Computed values

[r²SCAN] TlBeInF4 [P21/m]: electrons per atom (filled shells, Tl 6s) = 1.8, band centre from the valence band top (filled shells, Tl 6s) = -4.49 eV, electrons per atom (filled shells, Tl 6p) = 0.5, band centre from the valence band top (filled shells, Tl 6p) = -5.04 eV, electrons per atom (filled shells, In 5s) = 1.5, band centre from the valence band top (filled shells, In 5s) = -2.78 eV
[r²SCAN+rVV10] C16H14Ag2CuN6 [C2/c]: electrons per atom (filled shells, Cu 3d) = 9.3, band centre from the valence band top (filled shells, Cu 3d) = -2.60 eV, electrons per atom (filled shells, Ag 4d) = 9.7, band centre from the valence band top (filled shells, Ag 4d) = -3.18 eV, electrons per atom (filled shells, C 2p) = 2.8, band centre from the valence band top (filled shells, C 2p) = -4.77 eV
[r²SCAN] Ca3AuGa3Sn2 [P-62m]: electrons per atom (filled shells, Sn 5s) = 1.5, band centre from the Fermi level (filled shells, Sn 5s) = -7.40 eV, electrons per atom (filled shells, Sn 5p) = 3.5, band centre from the Fermi level (filled shells, Sn 5p) = -2.18 eV
[r²SCAN] AlAuMg2 [P63/mmc, hexagonal]: electrons per atom (filled shells, Au 5d) = 9.7, band centre from the Fermi level (filled shells, Au 5d) = -6.23 eV, electrons per atom (filled shells, Al 3p) = 3.2, band centre from the Fermi level (filled shells, Al 3p) = -3.46 eV